Calculated properties

formula  space group  case  theory  remark  result
InGa2N3  I-4m2  -  PET-OMat-S (machine-learned potential)  without LO-TO splitting  highest phonon wavenumber at q = 0 (without LO–TO splitting) 617 1/cm
Sr2Cu  Fm-3m, #225  lattice fixed to that of Sr2Rh  GGA-PBEsol  -  average nearest-neighbor distance 3.116 Å; mean bond length between the Cu site and its 8 nearest neighbours 3.116 Å